{"compound": "Al3In4As6Sb", "space_group": "#160", "method": "r2SCAN", "calculated smallest direct gap [eV]": 0.526}
{"compound": "NaGaTe2", "space_group": "P-4m2", "method": "HSE06", "calculated smallest direct gap [eV]": 1.219, "median energy of the optical transitions [eV]": 5.359}
{"compound": "monoclinic benzene (C6H6)", "space_group": "P21/c", "method": "PBEsol+D3(BJ)", "calculated smallest direct gap [eV]": 4.393}
{"compound": "Rb4NaAgLi2Te4", "space_group": "I-42m", "method": "PBEsol", "calculated smallest direct gap [eV]": 1.699}
{"compound": "NaBaZnSb", "space_group": "F-43m", "system": "on the lattice of NaBaHgSb", "method": "LDA", "calculated smallest direct gap [eV]": 0.847}
{"compound": "Al4Ga4P5As3", "space_group": "#25", "method": "sX-LDA", "calculated smallest direct gap [eV]": 1.824}
{"compound": "NbTa3K4O12", "space_group": "#229", "system": "+2% biaxial strain in the (111) plane", "method": "r2SCAN", "calculated smallest direct gap [eV]": 2.273}
{"compound": "Rb2CaMgSb2", "space_group": "P-4m2", "system": "+1% uniaxial strain along [001], other dimensions held", "method": "HSE06", "calculated smallest direct gap [eV]": 1.774, "energy relative to the unstrained cell [meV/atom]": 0.318, "uniaxial stress, positive in tension [GPa]": 0.286}